Simulation summary

At the r2SCAN+rVV10 level, the reaction [C2H3O2]* + AlMe3 → Me* + [C2H3O2]AlMe2* (AlMe3 = trimethylaluminium) at a full inhibitor layer of acetic acid (bound by AcOH → C2H3O2* + ½ H2; 7.6 per nm²) on clean Ru(0001) surface (1.57 nm² cell) shows a reacting Al-O distance at the transition state of 3.08 Å, a reacting Al-C distance at the transition state of 2.12 Å, a reacting C-Ru distance at the transition state of 3.49 Å and a reacting O-Ru distance at the transition state of 2.16 Å.